{"compound": "La4NbAs2Te", "space_group": "P2/m", "method": "DFT-r2SCAN", "bulk elastic modulus [GPa]": 57}
{"compound": "YRh2AlGe", "space_group": "P4/nmm, No. 129", "method": "SevenNet-0 (machine-learned potential)", "E_form [eV per atom]": -0.97}
{"compound": "Zn5Te2SSe2", "space_group": "P1, No. 1", "system": "P1 order with 67% unlike pairs", "method": "DFT-r2SCAN", "V/N [A^3/atom]": 24.2}
{"compound": "FePt2Co", "space_group": "Pmmm, No. 47", "method": "rVV10", "orbital part of the moment on the most strongly magnetic element [μ_B]": 0.078, "Voigt-Reuss-Hill Poisson ratio ν_VRH": 0.307, "longitudinal sound velocity vl (polycrystalline) [km/s]": 4.630, "speed of sound (shear waves, polycrystal) [km/s]": 2.441, "elastic Debye temperature θD [K]": 336.2}
{"compound": "PdCu2Si", "space_group": "I-4m2, No. 119", "method": "WC", "remark": "doubtful: it includes the strain energy of another functional's geometry", "E_form [eV per atom]": -0.25}
{"compound": "ScO2", "space_group": "C2/m", "system": "-2.4% biaxial strain in the (001) plane", "method": "HSE06+BSE", "ground-state direct-exciton binding energy [eV]": 0.774, "photon energy of the first optically allowed exciton resonance [eV]": 4.565, "RI at 589 nm (incl. excitons)": 2.210}
{"compound": "Ti6IrBi", "space_group": "Pm-3, No. 200", "system": "at 1.5 GPa", "method": "MGGAC", "electronic density of states near the Fermi level (within about 0.2 eV) [states/eV per atom]": 0.947}
{"compound": "ZrSiSe4", "space_group": "I41/amd, No. 141", "method": "SevenNet-0 (machine-learned potential)", "V/N [A^3/atom]": 25.7}